Computed values

Calculations on the initial uptake of dichlorobis(cyclopentadienyl)hafnium after the inhibitor (dimethylamino)trimethylsilane (100 Pa; a full layer wherever it stays) on bare Ru(0001) versus amorphous HfO2 with 6.7 OH per nm² (precursor at 10 Pa) with transition-state theory on r²SCAN+rVV10 (no better than guessing on published processes) (remark: this method missed its lab check on sticking probabilities; first steps on ideal surfaces, not a film's selectivity; one patch of a glass that a learned potential made; this approach missed its lab check on selectivity; uptake on HfO2 is rough; uptake on Ru(0001) may be too high) yield a log10 of the uptake selectivity for Ru(0001) over HfO₂ (ratio of rates) at 150 °C of 23.8 and a log10 of the uptake selectivity for Ru(0001) over HfO₂ (ratio of rates) at 250 °C of 19.0.